DFT results

CdSe (F-43m) (under uniaxial tension along [111], all other stress components relaxed) was studied in DFT (r2SCAN), where its distance between the Cd-Se neighbours that the load stretches most (at 20% tensile strain) equals 3.219 Å.
The Ti-N pair (Ti_Hf–N_i) in monoclinic HfO2 (P21/c) (charge 0, spin 1/2, about C1 symmetry, nucleus: O with 3 Hf at 2.05 to 2.09 Å, 3.17 Å from the atom with the most spin) was studied in r²SCAN on HSE06 geometries (remark: this charge is never the stable one; in a test radical the isotropic part was over 25% off the all-electron value), where its isotropic ¹⁷O hyperfine coupling a equals -10.0 MHz and its axial ¹⁷O hyperfine coupling b (A∥ = a + 2b) equals -5.39 MHz.
O trapped at a vacancy of Ni in NiSi (Pnma) (O next to 3 Si) was studied in DFT (r2SCAN), where its Bader charge of O equals -1.74 e and its Bader volume of O equals 11.0 Å³.
Within r²SCAN+rVV10, HCl/Si(100) at a coverage of 6.8 HCl per nm², starting from the clean p(2×2) buckled-dimer surface (lateral cell area of 1.18 nm²) (remark: a rebuilt layer, which a real surface needn't reach; this method missed its lab check on level shifts) is found to have a highest occupied level of the slab's upper half (relative to vacuum) of -6.02 eV and a lowest unoccupied level of the slab's upper half (relative to vacuum) of -4.39 eV.